We ran HSE06 on Ag3Br2Cl2(110) [#2] (9.2 Å thick film) and found that its theoretical band gap is 0.00 eV.

We ran LDA on tantalum-site zirconium (Zr_Ta) (site 1 of 3) in Ta3Nb2C2N3 [#156] (1 of 12 replaced) (remark: doubtful: it includes the strain energy of another functional's geometry) and found that its substitution energy is 0.31 eV.

When Cd3Se2Te(010) [#43] (6.6 Å thick film) is calculated with mTASK, the ionization energy is 5.71 eV.

We ran r²SCAN+rVV10+SOC on germanium-site aluminum (Al_Ge) in Ni2ZrGe2 [#139] (1 of 10 replaced) and found that its density of states within about 0.4 eV of the Fermi level is 0.654 states/eV per atom.